Compound & Symmetry & Method & Remark & Mixing energy relative to SnSi$_{3}$ and SnPb$_{3}$ in the R3m structure [meV per atom] \\
\hline
SnPbSi2 & R3m & SCAN+rVV10 & doubtful: it includes the strain energy of another functional's geometry & 158.0 \\